LAK on r²SCAN geometries run on bulk ZnTe (F-43m) in which In substitutes for 6.25% of the Zn (N_In = 1.1×10²¹ cm⁻³), non-SOC calculation, ordered array of charge-neutral dopants, undoped r2SCAN+rVV10 cell parameters (remark: not checked against measurements; its carriers are neither clearly free nor bound) finished: mean energy of the minority-spin In s level in the conduction band (above the valence band edge) = 2.38 eV, bottom of the minority-spin In s level in the conduction band (above the valence band edge) = 2.10 eV, top of the minority-spin In s level in the conduction band (above the valence band edge) = 2.50 eV, filling of the minority-spin In s level in the conduction band = 0.0 %, share on In of the minority-spin In s level in the conduction band = 35 %